Computed values

SnInMg2 (P4/mmm)
functional: DFT (r2SCAN)
width of hyperbolic range: 0.00 eV
mean interband ε2 from 800 to 2500 nm: 24

RhRuScY (P4mm)
functional: DFT (r2SCAN)
width of hyperbolic range: 0.00 eV
mean interband ε2 from 800 to 2500 nm: 29

Sn2Zn2Mg2Sr (R-3m)
functional: DFT (r2SCAN)
width of hyperbolic range: 0.00 eV
mean interband ε2 from 800 to 2500 nm: 23

Zn4Pt2Rh (I4/mmm)
functional: DFT (r2SCAN)
width of hyperbolic range: 0.00 eV
mean interband ε2 from 800 to 2500 nm: 20

LaYRh2 (P4/mmm)
functional: DFT (r2SCAN)
width of hyperbolic range: 0.00 eV
mean interband ε2 from 800 to 2500 nm: 36

Mg5Ga2Sn2 (Cmce)
functional: DFT (r2SCAN)
width of hyperbolic range: 0.00 eV
mean interband ε2 from 800 to 2500 nm: 61

Ir2ZnSn2 (Immm)
functional: DFT (r2SCAN)
width of hyperbolic range: 0.00 eV
mean interband ε2 from 800 to 2500 nm: 30

AlGaCu6Sr2 (R-3m)
functional: DFT (r2SCAN)
width of hyperbolic range: 0.00 eV
mean interband ε2 from 800 to 2500 nm: 45